Calculated properties

non-crystalline In2O3-SnO2-ZrO2 (37 mol% In2O3 and 20.5 mol% ZrO2, balance SnO2) was studied in r2SCAN+rVV10 (remark: a learned potential made the glass; this method failed its lab check; its conductivities tend to be low), where its vibrational thermal conductivity at 100 K in the Allen–Feldman model equals 0.445 W/m-K, its vibrational thermal conductivity at 150 K in the Allen–Feldman model equals 0.595 W/m-K, its vibrational thermal conductivity at 200 K in the Allen–Feldman model equals 0.702 W/m-K, its vibrational thermal conductivity at 250 K in the Allen–Feldman model equals 0.776 W/m-K, its vibrational thermal conductivity at 400 K in the Allen–Feldman model equals 0.891 W/m-K and its vibrational thermal conductivity at 500 K in the Allen–Feldman model equals 0.925 W/m-K.
non-crystalline In0.54Sn0.25Zn0.21O1.52 was studied in r2SCAN+rVV10 (remark: a learned potential made the glass; this method failed its lab check; its conductivities tend to be low), where its vibrational thermal conductivity at 100 K in the Allen–Feldman model equals 0.445 W/m-K, its vibrational thermal conductivity at 150 K in the Allen–Feldman model equals 0.587 W/m-K, its vibrational thermal conductivity at 200 K in the Allen–Feldman model equals 0.686 W/m-K, its vibrational thermal conductivity at 250 K in the Allen–Feldman model equals 0.753 W/m-K, its vibrational thermal conductivity at 400 K in the Allen–Feldman model equals 0.855 W/m-K and its vibrational thermal conductivity at 500 K in the Allen–Feldman model equals 0.885 W/m-K.